Simulation summary

the Ag impurity in the bcc-Mo Σ3(110) twist GB (one solute atom per 0.84 nm²) was studied in r2SCAN (remark: not checked against measurements), where its free-surface segregation energy from a substitutional site in bulk Mo (negative if bound) (solute at its most stable site on either fracture surface) equals -1.90 eV.